Calculated properties

[r2SCAN+rVV10] α-cristobalite SiO2(101) with 4.9 single silanols per nm², band of the Mg-O stretch of OH2 bonded to Mg (one mode per cell) at the reacting site before the step Mg-O-H* + HfCl4 → Mg-O-HfCl3* + HCl (earlier: MgCp2 binds at O-H and loses Cp as CpH, then H2O replaces the grafted group's Cp with OH, releasing CpH), 1.6 nm² cell (remark: other bonds also changed, which the equation doesn't show): mean length of the stretching bonds = 1.992 Å, Cartesian force constant between the bond's two atoms (along the bond) = 6.4 eV/Å²